| Formula | Case | Method | Remark | Result |
|---|---|---|---|---|
| SiBr3CH3 + Al(CH3)3 → SiBr2(CH3)2 + Al(CH3)2Br (gas-phase ligand exchange) | - | PW6B95-D3(BJ)//ωB97X-D3(BJ) | not checked against measurements | enthalpy of activation at 298 K (singlet pathway, from separated reactants) 68.1 kJ mol⁻¹ |
| gas-phase abstraction Si(CH3)3(N(CH3)2) + NH2 → Si(CH2)(CH3)2(N(CH3)2) + NH3 | - | r2SCAN-D4//ωB97X-D3(BJ) | the same calculation in ωB97M-V missed its lab check on activation energies | enthalpy barrier at 298 K with respect to the free reactants on the doublet potential energy surface 6.1 kJ mol⁻¹ |
| protolytic elimination of HCl from Ta(NH2)3Cl2 + NH3 to form Ta(NH2)4Cl in the gas phase | - | PBE0-D3(BJ)//ωB97X-D3(BJ) | the same calculation in ωB97M-V missed its lab check on activation energies; the saddle lies below the separated products | enthalpy of activation at 298 K (singlet pathway, from separated reactants) 31.3 kJ mol⁻¹ |
| gas-phase oxygen transfer Rh(C2H4)2(acac) + N2O → RhO(C2H4)2(acac) + N2 | acac: acetylacetonate | r2SCAN-D4//ωB97X-D3(BJ) | the same calculation in ωB97M-V missed its lab check on activation energies; a far lower saddle may exist | enthalpy barrier at 298 K with respect to the free reactants on the triplet potential energy surface 156.7 kJ mol⁻¹ |
| gas-phase reaction of SnCl4 with CH3C(O)OH to form Sn(CH3C(O)O)Cl3 by proton transfer and HCl elimination | - | r2SCAN-D4//ωB97X-D3(BJ) | the same calculation in ωB97M-V missed its lab check on activation energies | enthalpy of activation at 298 K (singlet pathway, from separated reactants) 30.8 kJ mol⁻¹ |
| protolytic elimination of HCl from GeCl4 + CH3CH(CH3)OH to form GeCl3OCH(CH3)2 in the gas phase | - | ωB97M-V//ωB97X-D3(BJ) | this method missed its lab check on activation energies | enthalpy of activation at 298 K (singlet pathway, from separated reactants) 56.6 kJ mol⁻¹ |
| gas-phase abstraction Rh(MeCp)(chd) + F → Rh(cyclo[CH2CHCHCHCHCH])(MeCp) + HF | chd: 1,3-cyclohexadiene | PBE0-D3(BJ)//ωB97X-D3(BJ) | the same calculation in ωB97M-V missed its lab check on activation energies | enthalpy barrier at 298 K with respect to the free reactants on the doublet potential energy surface -161.3 kJ mol⁻¹ |
| gas-phase reaction of MoF5 with HN(CH3)2 to form Mo(N(CH3)2)F4 by proton transfer and HF elimination | - | ωB97M-V//ωB97X-D3(BJ) | this method missed its lab check on activation energies | enthalpy barrier at 298 K with respect to the free reactants on the doublet potential energy surface -14.7 kJ mol⁻¹ |
| protolytic elimination of HBr from SiHBr3 + H2 to form SiH2Br2 in the gas phase | - | PBE0-D3(BJ)//ωB97X-D3(BJ) | the same calculation in ωB97M-V missed its lab check on activation energies | enthalpy of activation at 298 K (singlet pathway, from separated reactants) 205.4 kJ mol⁻¹ |
| the gas-phase protolysis SnCl4 + CH3SH → Sn(CH3S)Cl3 + HCl | - | PW6B95-D3(BJ)//ωB97X-D3(BJ) | the same calculation in ωB97M-V missed its lab check on activation energies | enthalpy of activation at 298 K (singlet pathway, from separated reactants) 46.6 kJ mol⁻¹ |
| protolytic elimination of HF from RuO(NH2)F3 + NH3 to form RuO(NH2)2F2 in the gas phase | - | PBE0-D3(BJ)//ωB97X-D3(BJ) | the same calculation in ωB97M-V missed its lab check on activation energies | enthalpy of activation at 298 K (singlet pathway, from separated reactants) -27.3 kJ mol⁻¹ |
| gas-phase abstraction Rh(EtCp)(chd) + OH → Rh(cyclo[C(CHCH3)CHCHCHCH])(chd) + H2O | chd: 1,3-cyclohexadiene | r2SCAN-D4//ωB97X-D3(BJ) | the same calculation in ωB97M-V missed its lab check on activation energies; a lower saddle may exist | enthalpy barrier at 298 K with respect to the free reactants on the doublet potential energy surface -34.0 kJ mol⁻¹ |
| the gas-phase protolysis SiH2I2 + H2O2 → SiH2IOOH + HI | - | r2SCAN-D4//ωB97X-D3(BJ) | the same calculation in ωB97M-V missed its lab check on activation energies; part of the path wasn't followed, so the barrier may be higher | enthalpy of activation at 298 K (singlet pathway, from separated reactants) 36.3 kJ mol⁻¹ |
| gas-phase reaction Hf(MeCp)2(CH3)2 + Si(OH)(CH3)(OSiH3)2 → Hf(OSi(CH3)(OSiH3)2)(MeCp)2(CH3) + CH4 | second reactant: a molecular model of a silanol beside a methyl; surface modeled: a low-k organosilicate | r2SCAN-D4//ωB97X-D3(BJ) | not checked against measurements | enthalpy of activation at 298 K (singlet pathway, from separated reactants) -3.0 kJ mol⁻¹ |
| the gas-phase silylation MoOCl3 + SiH2Cl2 → MoO(SiHCl2)Cl2 + HCl | - | CCSD(T)//ωB97X-D3(BJ) | not checked against measurements; its basis overbinds saddles with such heavy atoms, so the barrier is probably too low | enthalpy barrier at 298 K with respect to the free reactants on the doublet potential energy surface 109.0 kJ mol⁻¹ |
| protolytic elimination of HF from RuO(OH)2F2 + H2O to form RuO(OH)3F in the gas phase | - | ωB97M-V//ωB97X-D3(BJ) | this method missed its lab check on activation energies | enthalpy of activation at 298 K (singlet pathway, from separated reactants) 19.9 kJ mol⁻¹ |
| Ta(CH3)3Cl2 + SiCl(CH3)3 → Ta(CH3)2Cl3 + Si(CH3)4 (gas-phase ligand exchange) | - | PBE0-D3(BJ)//ωB97X-D3(BJ) | not checked against measurements | enthalpy of activation at 298 K (singlet pathway, from separated reactants) 159.5 kJ mol⁻¹ |
| the gas-phase protolysis Ti(CH3)Cl3 + H2O2 → Ti(OOH)Cl3 + CH4 | - | ωB97M-V//ωB97X-D3(BJ) | this method missed its lab check on activation energies | enthalpy of activation at 298 K (singlet pathway, from separated reactants) 34.6 kJ mol⁻¹ |
| gas-phase reaction of IrCl3 with H2O giving the oxidative-addition product IrH(OH)Cl3 | - | ωB97M-V//ωB97X-D3(BJ) | this method missed its lab check on activation energies; strong spin-orbit coupling is left out | enthalpy barrier at 298 K with respect to the free reactants on the triplet potential energy surface 65.0 kJ mol⁻¹ |
| GeCl3CH2CH3 + Zn(C2H5)2 → GeCl2(CH2CH3)2 + Zn(C2H5)Cl (gas-phase ligand exchange) | - | PBE0-D3(BJ)//ωB97X-D3(BJ) | not checked against measurements | enthalpy of activation at 298 K (singlet pathway, from separated reactants) 61.1 kJ mol⁻¹ |
| the gas-phase protolysis In(CH3)3 + H2O2 → In(CH3)2(OOH) + CH4 | - | ωB97M-V//ωB97X-D3(BJ) | this method missed its lab check on activation energies | enthalpy of activation at 298 K (singlet pathway, from separated reactants) 27.5 kJ mol⁻¹ |
| gas-phase ligand exchange Ni(dmap)2 + SiH(CH3)3 → NiH(dmap) + Si(CH3)3(OCH(CH2N(CH3)2)(CH3)) | dmap: 1-dimethylamino-2-propoxide | ωB97M-V//ωB97X-D3(BJ) | not checked against measurements | enthalpy of activation at 298 K (singlet pathway, from separated reactants) 71.2 kJ mol⁻¹ |
| protolytic elimination of CH4 from SiHF2CH3 + HF to form SiHF3 in the gas phase | - | PW6B95-D3(BJ)//ωB97X-D3(BJ) | the same calculation in ωB97M-V missed its lab check on activation energies | enthalpy of activation at 298 K (singlet pathway, from separated reactants) 126.2 kJ mol⁻¹ |
| Ti(CH3)Cl3 + SiH2I2 → Ti(CH3)Cl2I + SiH2ClI (gas-phase ligand exchange) | - | ωB97M-V//ωB97X-D3(BJ) | not checked against measurements | enthalpy of activation at 298 K (singlet pathway, from separated reactants) 95.4 kJ mol⁻¹ |